- Ti3Al2O (P4132), temperature: 300: PBEsol proportion of heat-carrying phonon scattering caused by 4-phonon interactions at room temperature (Peierls-Boltzmann equation, DFT-PBEsol) 3.0 %, Λ$_{50}$ (PBEsol phonon BTE, 300 K) 56.9 nm